Computed values

At the r²SCAN + spin-orbit coupling level, C12H19BO3 [P-1] shows a r2SCAN band gap with spin-orbit coupling of 4.03 eV.